Calculated properties

orthorhombic K3BiS4 (Cmc2_1) by PBE -> density 3.031 g/cm3, average nearest-neighbour interatomic distance 2.757 Å, a-axis lattice constant 10.93 Å, b-axis lattice constant 11.57 Å, length of lattice vector c 7.876 Å, mean interatomic distance between bismuth and its 4 nearest neighbouring atoms 2.477 Å
rhombohedral YScCl6 (R3) by LDA -> calculated band gap E_g 3.75 eV